Simulation summary

When Ag2Cu3Al3 in C2/m (at 6 gigapascals) is calculated with r2SCAN, the longest distance from Cu to its first shell of neighbours is 3.201 Å and the change in volume is -4.332 %.
When CoAgCu in Imm2 (at 9 gigapascals) is calculated with PBEsol, the longest distance from Cu to its first shell of neighbours is 2.834 Å and the change in volume is -4.973 %.
When CuCrO2 in C2/m (+0.5% biaxial strain parallel to (001)) is calculated with PBEsol, the longest distance from Cu to its first shell of neighbours is 1.838 Å and the strain normal to the (001) plane is -0.309 %.
When Ni6AuCu2Sn3 in Immm (-1% biaxial strain parallel to (100)) is calculated with PBEsol, the longest distance from Cu to its first shell of neighbours is 2.863 Å and the strain normal to the (100) plane is 1.058 %.
We ran r2SCAN on AgCu2Al3 in Fmm2 (+0.8% biaxial strain in the (001) plane) and found that its longest distance from Cu to its first shell of neighbours is 2.733 Å and its strain normal to the (001) plane is -0.883 %.
We ran r2SCAN on Cu2MnSn in Cmcm (-1.5% biaxial strain in the (100) plane) and found that its longest distance from Cu to its first shell of neighbours is 3.075 Å and its strain normal to the (100) plane is 1.455 %.
We ran PBEsol on AgCu3As4S4 in Pm (-3% biaxial strain in the (001) plane) and found that its longest distance from Cu to its first shell of neighbours is 2.375 Å and its strain normal to the (001) plane is 2.646 %.
We ran PBE on Cu3Al5 in Pmm2 (uniaxial [001] strain of -1.5%) and found that its longest distance from Cu to its first shell of neighbours is 2.884 Å and its mean transverse strain is 0.674 %.